Q: What does ωB97X-D3(BJ) give for gaseous TaCl4(SMe)⁺ (doublet, cation of: tetrachloro(methanethiolato)tantalum)?
A: The ∠(Cl–Ta–S)_max is 179 deg.